Computed values

Q: What does PBE+D3(BJ) give for Ta3NbS7Se (space group P3m1)?
A: The length of lattice vector a is 3.319 Å, the c is 23.53 Å, the density is 6.947 g/cm³, the avg. NN distance r$_{NN}$ is 2.477 Å, the shortest center-to-vertex distance in the Se coordination polyhedron is 2.589 Å and the longest Se bond length in the first coordination shell is 2.589 Å.

Task: estimate the SevenNet-l3i5 (machine-learned potential) result for MgZn$_{5}$O$_{6}$ (space group P3m1, No. 156).
Answer: enthalpy of formation -1.64 eV/atom